Computed values

- missing O atom with N added, near the boundary of amorphous HfO2 on amorphous InGa3Zn2O8, at a depth of 1.0 Å in amorphous HfO2 from interface 1: HISS (remark: one site in one model; shallow levels aren't counted; the defect moves or rebonds away from this site; includes a wider rearrangement of the stack; a more oxidized form may be more stable) stable charge with the Fermi level at the VBM of amorphous InGa3Zn2O8 5 e
- N_O near the a-Al2O3/a-InGa3Zn2O8 interface, a-Al2O3 side, 0.7 Å from interface 1, site with 3 Al nearest neighbors: HISS (remark: one site in one model; shallow levels aren't counted; includes a wider rearrangement of the stack; a more oxidized form may be more stable; a charge that is stable in HSE06 wasn't tried in r2SCAN) stable charge with the Fermi level at the VBM of amorphous InGa3Zn2O8 5 e, stable charge with the Fermi level at the CBM of amorphous InGa3Zn2O8 -1 e